DFT results

According to r²SCAN, a Zn atom (bonded to 4 O; 2.60 Å from the defect) at interstitial H (charge +1; as a hydroxyl; nearest metals Zn at 2.5 Å, Zn at 2.6 Å, Zn at 2.6 Å, In at 2.7 Å and In at 3.2 Å) in amorphous InGaZnO4 of low density (5.24 g/cm³) (remark: such values missed their lab check; a learned potential made the glass; includes a lasting rearrangement of the glass; the sign means little, as η is near 1) has a quadrupole coupling C_Q of ⁶⁷Zn of -11.6 MHz and a field-gradient asymmetry η of 0.97.
At the LAK on r²SCAN geometries level, a Zn atom (bonded to 4 O; 3.18 Å from the defect) at interstitial H (charge -1; as H on metal; nearest metals Zn at 1.7 Å, Zn at 1.7 Å, Zn at 2.9 Å, In at 2.9 Å and Zn at 3.1 Å) in amorphous In-Zn oxide (In:Zn = 1:3) (remark: such values missed their lab check; a learned potential made the glass; usually not the lowest form at this charge) shows a quadrupole coupling C_Q of ⁶⁷Zn of 36.6 MHz.
At the LAK on r²SCAN geometries level, a Zn atom (bonded to 4 O; 3.75 Å from the defect) at an O vacancy holding one H (charge +1; as H on metal; the missing O was bonded to 1 In, 1 Ga and 2 Zn; nearest metals Zn at 1.9 Å, In at 2.0 Å, Ga at 2.9 Å, Zn at 3.5 Å and Zn at 3.6 Å) in amorphous oxide with a metal composition of In:Ga:Zn = 5:1:6 (remark: such values missed their lab check; a learned potential made the glass; includes a lasting rearrangement of the glass) shows a quadrupole coupling C_Q of ⁶⁷Zn of 18.9 MHz.
At the r²SCAN level, a Zn atom (bonded to 4 O; 3.85 Å from the defect) at interstitial H (charge +1; as a hydroxyl; nearest metals Zn at 2.3 Å, Zn at 2.4 Å, Zn at 2.5 Å, Zn at 2.6 Å and In at 2.7 Å) in amorphous In-Ga-Zn oxide (In:Ga:Zn = 1:1:4) (remark: such values missed their lab check; a learned potential made the glass) shows a quadrupole coupling C_Q of ⁶⁷Zn of -20.7 MHz and a field-gradient asymmetry η of 0.49.
At the r²SCAN level, a Zn atom (bonded to 4 O; 2.93 Å from the defect) at interstitial H (charge -1; as H on metal; nearest metals In at 1.8 Å, Zn at 2.2 Å, Zn at 2.9 Å, Zn at 2.9 Å and Ga at 3.1 Å) in amorphous oxide with a metal composition of In:Ga:Zn = 1:3:2 (remark: such values missed their lab check; a learned potential made the glass; usually not the lowest form at this charge; includes a lasting rearrangement of the glass) shows a quadrupole coupling C_Q of ⁶⁷Zn of 18.8 MHz and a field-gradient asymmetry η of 0.47.
At the r²SCAN level, a Zn atom (bonded to 4 O; 3.62 Å from the defect) at an O vacancy holding one H (charge -1; as H on metal; the missing O was bonded to 2 Ga and 1 Zn; nearest metals Ga at 1.6 Å, Ga at 1.7 Å, Zn at 2.1 Å, Zn at 2.6 Å and Zn at 3.5 Å) in a-GaZnO (Ga:Zn = 1:2) (remark: such values missed their lab check; a learned potential made the glass; metals trap two of the electrons, and in HSE06 such forms are almost never as stable as charge +1) shows a quadrupole coupling C_Q of ⁶⁷Zn of 30.9 MHz and a field-gradient asymmetry η of 0.75.
According to LAK on r²SCAN geometries, a Zn atom (bonded to 4 O; 2.91 Å from the defect) at interstitial H (charge -1; as H on metal; nearest metals Zn at 1.7 Å, Ga at 1.7 Å, Zn at 2.9 Å, Zn at 3.0 Å and In at 3.3 Å) in amorphous In-Ga-Zn oxide (In:Ga:Zn = 1:1:2) (remark: such values missed their lab check; a learned potential made the glass; usually not the lowest form at this charge; includes a lasting rearrangement of the glass; the sign means little, as η is near 1) has a quadrupole coupling C_Q of ⁶⁷Zn of 21.4 MHz.
According to LAK on r²SCAN geometries, a Zn atom (bonded to 4 O at 1.90 to 2.04 Å) in a-GaZnO (Ga:Zn = 1:5) (defect-free, melt-quenched sample 2) (remark: such values missed their lab check; a learned potential made the glass) has a quadrupole coupling C_Q of ⁶⁷Zn of -13.8 MHz.